Re₃Fe [P6₃/mmc]
functional: r²SCAN
volume: 13.8 Å³ per atom

NaTmPt₄ [F4̄3m]
functional: r²SCAN
volume: 17.8 Å³ per atom

K4As2O7 [C2/m]
functional: GGA-PBE
energy of formation: -1.63 eV per atom

AgGe2SbTe4 [R-3m]
functional: r²SCAN
calculated least direct gap: 0.60 eV